PBEsol+DMFT run on HfTaTi2O8 (C2/m) finished: largest lasting magnetic moment of any d shell in the paramagnetic regime = 0.387 Bohr magnetons, largest instantaneous d-shell moment m_inst = 1.223 Bohr magnetons, mass enhancement m*/m = 1.558
PBEsol+SOC run on VSn2S2Te2Se2 (C2/m) finished: calculated band gap = 0.00 eV
r2SCAN+rVV10 run on Ir2NiAg3 (C2/m) finished: mean atomic volume = 14.7 Å^3/atom
rVV10 run on BiSb3S3 (R-3m), (0001) biaxial strain, ε = -2% finished: mean atomic volume = 27.7 Å^3/atom
DFT (PBEsol) run on TiMoCo6 (P-6m2), (0001) biaxial strain, ε = -2% finished: electronic density of states near the Fermi level (within about 0.2 eV) = 0.884 states/eV per atom, E(ε) − E(0) = 17.26 meV atom⁻¹, half-trace of the in-plane stress tensor (compression negative) = -12.55 GPa
DFT (PBEsol) run on alpha-NiMoO4, (100) biaxial strain, ε = +1.6% finished: mean atomic volume = 12.1 Å^3/atom
DFT (PBEsol) run on Ba2PtCuAl4 (Amm2) finished: ΔE_f = -0.52 eV/atom
GLLB-SC run on CdZn5Se4Te2 (P31m), -0.8% biaxial strain in the (0001) plane finished: electron effective mass m* = 0.11 mₑ
r2SCAN meta-GGA run on Li2TaBiO6 (R3), +1.5% shear strain between [0001] and [11-20] finished: strong optical absorption onset E_onset at 10 μm⁻¹ = 2.678 eV, reflectance (589 nm) = 20.20 %, 589 nm refractive index = 2.632, optical extinction coefficient at a wavelength of 589 nm = 0.004, 193 nm refractive index = 1.829, optical extinction coefficient at a wavelength of 193 nm = 1.458
SG4 run on Mg6Co4ZnCdSi4 (Cm) finished: electronic density of states near the Fermi level (within about 0.4 eV) = 0.342 states/eV per atom
r2SCAN+D3(BJ) run on C4H8N2O4 (C2/m), sheared by +1.2% between the [100] and [010] axes finished: calculated band gap = 3.18 eV
HSE06 hybrid DFT run on ordered Cd0.4Mg0.6Te (I-4m2) finished: calculated band gap = 2.47 eV
HSE06 hybrid DFT run on TmCuGe (P63mc) finished: magnetic moment per atom = 0.67 μB/atom
HISS run on Ti3Al (P63/mmc) finished: calculated band gap = 0.00 eV; vs measured: band gap 0 eV (metallic, no gap)
r2SCAN-L run on Fe8Co4SnGe3 (P-43m) finished: electronic density of states near the Fermi level (within about 0.4 eV) = 0.648 states/eV per atom, spin polarization near E_F = -15.60 %, highest spin moment of any atom = 2.721 Bohr magnetons
RPA@r2SCAN run on HfCuSn (P63/mmc) finished: structural energy difference relative to the P63mc form = 8.82 meV atom⁻¹